Simulation summary

r2SCAN run on tetragonal Ga2 Hf3 Ru2 (I4/mmm) finished: computed electronic band gap = 0.0 eV
r²SCAN+U run on Li2MnO2 (Ibca) finished: bulk modulus = 86 GPa